Computed values

amorphous SiO2 with 1.4 free OH per nm², etch step (*O)3Si(OH) + H2O(g) → (*O)2Si(OH)2 + *OH (H2O breaking the Si-O back bond), at the Si that starts bonded to O at 1.62, O at 1.63, O at 1.65 and O at 1.66 Å, whose 1.66 Å bond breaks, 1.45 nm² cell by transition-state theory on HSE06-D3(BJ)//r²SCAN+rVV10 with a ωB97M-V cluster correction (remark: r2SCAN+rVV10 missed its lab check on barriers; one patch of a glass that a learned potential made; one site of one small amorphous model; the surface is metastable, as it has a lower form) -> log10 of the rate of crossing the barrier in s⁻¹ (from the gas at 1 Torr, per free site, 250 °C) 2.1, log10 of the rate of crossing the barrier in s⁻¹ (from the gas at 1 Torr, per free site, 600 °C) 2.1, log10 of the rate constant of crossing the barrier in s⁻¹ (from the adsorbed state, 25 °C) 1.9, log10 of the rate constant of crossing the barrier in s⁻¹ (from the adsorbed state, 250 °C) 6.2, log10 of the rate constant of crossing the barrier in s⁻¹ (from the adsorbed state, 600 °C) 8.5